Crystal	Symmetry	Case	Theory	Remark	Result	measured
LuSiGeTaO₈	I-4m2	-	hybrid DFT (HSE06)	-	theoretical band gap Eg 5.13 eV	-
GaScAl2O6	R3	+0.8% biaxial strain in the (11-20) plane	MACE-MPA-0 (machine-learned potential)	-	E_strained − E_unstrained 1.314 meV atom⁻¹; mean biaxial stress (tension positive) 2.648 GPa	-
HfWN₂	P-6m2	-	LAK	-	heat of formation -0.94 eV per atom	-
Sn₆SSe₅	P2/m	-	SevenNet-l3i5 (machine-learned potential)	-	lowest optical phonon frequency at Γ (imaginary shown as negative) -57.76 cm-1	-
SrCaHfNbO₆	F-43m	-	DFT (r2SCAN)	-	mean density of states in a window of roughly ±0.2 eV centred on EF 0.226 states/eV per atom	-
CsAu₃Se₂	P-3m1	-	MACE-MPA-0 (machine-learned potential)	-	K0 7 GPa	-
MgPbSSe	R3m	-2.4% equibiaxial strain in (11-20), other strain components zero	DFT-LDA	-	effective mass of electrons 0.26 m_e	-
MnNbS₄	Amm2	under biaxial strain of +0.8% in the (100) plane	rev-vdW-DF2	-	longest Nb–neighbour distance in the first coordination sphere 2.471 Å; (100) out-of-plane strain -0.383 %	-
In₃AlP₂As₂	Cm	-	DFT (PBEsol)	-	shortest In nearest-neighbour distance 2.532 Å; longest In–neighbour distance in the first coordination sphere 2.657 Å	-
GeSSe	-	2D form, in-plane strain: -1.5%, biaxial	PW91	doubtful	electron affinity χ 5.88 eV	-
GaN	P63/mmc	-	DFT (PBE)	-	theoretical minimum direct band gap 1.326 eV	GaN (wurtzite, P63mc): band gap 3.42 eV (300 K)
Pb₂SnTiO₆	R3m	under biaxial strain of -2% in the (0001) plane	GLLB-SC	-	theoretical minimum direct band gap 4.335 eV	-
GaBP₂	R3m	+1.6% equibiaxial strain in (0001), other strain components zero	PET-OMat-S (machine-learned potential)	-	lowest optical phonon frequency at Γ (imaginary shown as negative) 129.6 cm-1	-
V6PtPd	P4/mmm	-	MACE-MPA-0 (machine-learned potential)	-	heat of formation -0.19 eV per atom	-
Ti₂Nb₃N₅	R-3m	under biaxial strain of +0.5% in the (11-20) plane	DFT (PBE)	-	lattice constant a 3.070 Å; lattice parameter c 38.31 Å; calculated density 7.111 g/cm3; mean distance to the closest neighbouring atom 2.159 Å; shortest N nearest-neighbour distance 2.118 Å; longest N–neighbour distance in the first coordination sphere 2.226 Å	-
CoRh	P-6m2	-	DFT (PBE)	-	net spin moment 1.26 μ_B/atom	-
ordered W₀.₅Mo₀.₅Se₂	P-6m2	under biaxial strain of +2.25% in the (0001) plane	PET-OMAD-S+D3(BJ) (machine-learned potential)	-	E_strained − E_unstrained 14.04 meV atom⁻¹; mean biaxial stress (tension positive) 5.140 GPa	-
La₂GaAlO₆	R-3	-	DFT (PBE)	-	theoretical band gap Eg 4.31 eV	-
YSc2GaN4	C2/m	-3.6% uniaxial strain along [001]	DFT (PBE)	-	theoretical band gap Eg 0.23 eV	-
Sc₂AlN₃	C2/m	C2/m-ordered, unlike-pair fraction 39%	DFT (PBEsol)	-	theoretical band gap Eg 0.26 eV	-
KLuHf₂O₆	Amm2	pressurized to 15 GPa	rSCAN	-	effective mass of electrons 0.90 m_e	-
YGa₂AlAs₄	Pm	-	DFT-LDA	-	effective mass of electrons 0.08 m_e	-
In₅P₂As₂Sb	I-4m2	-	PET-OMAD-S (machine-learned potential)	-	heat of formation -0.15 eV per atom	-
SnSiO4	Cmmm	+2.4% biaxial strain in the (010) plane	RPBE	without LO-TO splitting	highest optical phonon frequency at Γ 746 cm-1	-